At the rev-vdW-DF2 level, (CH3)2NNH2 adsorbed on Mo(110) precovered with 1.7 C6H6 per nm² (1.75 nm² cell) shows a minimum adsorbate–surface N–Mo distance of 2.30 Å, a d(C–N) in the adsorbate of 1.48 Å and a N–N bond distance in the adsorbate of 1.48 Å.